Calculated properties

At the HSE06 level, a Li substitutional on Ga paired with an Al substitutional on Ga in monoclinic Ga$_2$O$_3$ (charge -1, spin 1/2, on the Ga site with 4 O at a mean 1.84 Å and the Ga site with 6 O at a mean 2.00 Å, about C1 symmetry, nucleus: Ga with 6 O at 1.84 to 2.15 Å, 4.28 Å from the atom with the most spin) (remark: the isotropic part lacks core polarization) shows an isotropic hyperfine parameter a(⁶⁹Ga) of -3.14 MHz and a ⁶⁹Ga anisotropic hyperfine parameter b (A∥ = a + 2b) of 0.21 MHz.
At the r2SCAN on HSE06 geometries level, a Fe substitutional on Ga paired with a Cd substitutional on Ga in wurtzite GaN (P6$_3$mc, hexagonal) (charge -1, spin 5/2, about Cs symmetry, nucleus: Ga with 4 N at 1.94 to 1.95 Å, 3.19 Å from the atom with the most spin, mean of 2 alike) (remark: the isotropic part lacks core polarization; in a test radical the isotropic part was over 25% off the all-electron value) shows an isotropic hyperfine parameter a(⁶⁹Ga) of 6.68 MHz and a ⁶⁹Ga anisotropic hyperfine parameter b (A∥ = a + 2b) of 0.95 MHz.
According to DD-PBE0 on HSE06 geometries, Al on In's site next to Ga on In's site in bixbyite In2O3 (Ia-3) (charge +1, spin 1/2, on the In site with 6 O at a mean 2.18 Å and the In site with 6 O at a mean 2.19 Å, about C1 symmetry, nucleus: Ga with 5 O at 1.91 to 2.06 Å, part of the defect, 2.71 Å from the atom with the most spin) (remark: the isotropic part lacks core polarization) has an isotropic hyperfine parameter a(⁶⁹Ga) of -44.8 MHz and a ⁶⁹Ga anisotropic hyperfine parameter b (A∥ = a + 2b) of -1.15 MHz.
At the PBEsol on HSE06 geometries level, a Sn substitutional on Ga paired with an O substitutional on As in zinc-blende GaAs (F$\bar{4}$3m, cubic) (charge +1, spin 1/2, about C3v symmetry, nucleus: Ga with 1 O at 2.03 Å and 3 As at 2.44 to 2.51 Å, 3.82 Å from the atom with the most spin, mean of 3 alike) (remark: this charge is never the stable one; the isotropic part lacks core polarization) shows an isotropic hyperfine parameter a(⁶⁹Ga) of 1.06 MHz and a ⁶⁹Ga anisotropic hyperfine parameter b (A∥ = a + 2b) of 2.48 MHz.
According to r2SCAN on HSE06 geometries, Li on Zn's site next to Mg on Zn's site in InGaZnO4 (P2/m) (Ga and Zn ordered in rows, charge +1, spin 1, about Cs symmetry, nucleus: Ga with 5 O at 1.87 to 2.12 Å, 1.92 Å from the atom with the most spin, mean of 2 alike) (remark: the isotropic part lacks core polarization; in a test radical the isotropic part was over 25% off the all-electron value) has an isotropic hyperfine parameter a(⁶⁹Ga) of -39.8 MHz and a ⁶⁹Ga anisotropic hyperfine parameter b (A∥ = a + 2b) of -0.72 MHz.
At the HSE06 level, a N substitutional on O paired with a Ga substitutional on Sn in tetragonal rutile SnO$_2$ (charge -1, spin 1/2, about C2v symmetry, nucleus: Ga with 5 O at 1.98 to 2.04 Å and 1 N at 2.03 Å, part of the defect, 2.03 Å from the atom with the most spin) (remark: the isotropic part lacks core polarization) shows an isotropic hyperfine parameter a(⁶⁹Ga) of -97.4 MHz and a ⁶⁹Ga anisotropic hyperfine parameter b (A∥ = a + 2b) of -1.29 MHz.
At the PBEsol on HSE06 geometries level, antisite Ga on the P sublattice in zinc-blende GaP (F$\bar{4}$3m, cubic) (charge +1, spin 3/2, about Td symmetry, nucleus: Ga with 4 Ga at 2.54 to 2.56 Å, part of the defect and with the most spin) (remark: the ground state is unsure; the isotropic part lacks core polarization) shows an isotropic hyperfine parameter a(⁶⁹Ga) of -37.1 MHz and a ⁶⁹Ga anisotropic hyperfine parameter b (A∥ = a + 2b) of 0.00 MHz.
At the HSE06 level, antisite Si on the C sublattice paired with a Ga substitutional on Si in 4H-SiC (P6$_3$mc, hexagonal) (4H polytype, charge 0, spin 1/2, on the hexagonal site of Si and the quasi-cubic site of C, about Cs symmetry, nucleus: Ga with 3 C at 1.95 to 1.96 Å and 1 Si at 2.29 Å, part of the defect, 2.29 Å from the atom with the most spin) (remark: the isotropic part lacks core polarization) shows an isotropic hyperfine parameter a(⁶⁹Ga) of -58.8 MHz and a ⁶⁹Ga anisotropic hyperfine parameter b (A∥ = a + 2b) of 74.4 MHz.
At the r2SCAN on HSE06 geometries level, Ga on Si's site next to interstitial Ni in diamond cubic Si (Fd-3m) (charge 0, spin 1/2, about Cs symmetry, nucleus: Ga with 4 Si at 2.36 to 2.55 Å and 1 Ni at 2.37 Å, part of the defect, 2.37 Å from the atom with the most spin) (remark: the isotropic part lacks core polarization; in a test radical the isotropic part was over 25% off the all-electron value) shows an isotropic hyperfine parameter a(⁶⁹Ga) of -3.88 MHz and a ⁶⁹Ga anisotropic hyperfine parameter b (A∥ = a + 2b) of 33.0 MHz.
At the HSE06 level, a Ga substitutional on Al paired with a C substitutional on O in corundum (Al$_2$O$_3$) (charge -1, spin 1/2, about C1 symmetry, nucleus: Ga with 1 C at 1.86 Å and 5 O at 1.92 to 2.20 Å, part of the defect, 1.86 Å from the atom with the most spin) (remark: the isotropic part lacks core polarization) shows an isotropic hyperfine parameter a(⁶⁹Ga) of -102 MHz and a ⁶⁹Ga anisotropic hyperfine parameter b (A∥ = a + 2b) of 9.61 MHz.